{"formula": "amorphous InGaZnO4 (cooled at 3 K/ps)", "case": "In atom (bonded to 6 O; 3.23 Å from the defect) at interstitial H (charge +1; as a hydroxyl; nearest metals Ga at 2.3 Å, Ga at 2.4 Å, In at 2.6 Å, Ga at 3.0 Å and Ga at 3.0 Å)", "xc": "r2SCAN meta-GGA", "remark": "such values missed their lab check, which had only other elements; a learned potential made the glass; the sign means little, as η is near 1", "¹¹⁵In C_Q [MHz]": 238, "quadrupole asymmetry parameter η": 0.94}